Calculated properties

Compound & Symmetry & Case & Method & Remark & Result \\
\hline
A15 V₃Au & - & +2.4% equibiaxial strain in (001), other strain components zero & PBEsol & without LO-TO splitting & highest optical phonon frequency at Γ 227 1/cm \\
InAl₃N₂Sb₂ & Cm, no. 8 & - & HSEsol & - & calculated energy band gap 0.0 eV \\